Calculated properties

DFT (PBEsol) gives the (1 0 0) facet of AsGaIn4Sb4 (I-4m2, tetragonal) (9.0 Å thick layer) an IP of 4.56 eV. DFT (PBEsol) gives the (10-10) facet of AlAs6In5 (P31m, trigonal) (12.7 Å thick layer) an IP of 4.99 eV. r2SCAN meta-GGA gives the (1 0 0) facet of ordered PbS0.2Se0.8 (I4/m, tetragonal) (9.6 Å thick layer) an IP of 4.75 eV. sX-LDA gives the (1 1 0) facet of Rb2Te5 (C2/m, monoclinic) (20.2 Å thick layer) an IP of 3.92 eV. DFT-LDA gives the (11-20) facet of BCNa (P63/mmc, hexagonal) (4.2 Å thick layer) an IP of 3.49 eV. HSE12s predicts that the (1 0 0) facet of orthorhombic FeLuO3 (Pnma, orthorhombic) (5.5 Å thick layer) has an IP of 6.48 eV. r2SCAN meta-GGA predicts that the (0 1 0) facet of BiNa3O4 (P2/c, monoclinic) (13.4 Å thick layer) has an IP of 4.98 eV. r2SCAN+D3(BJ) gives a sheet of IOSc (C2/m, monoclinic) (2 layers thick) an IP of 6.02 eV.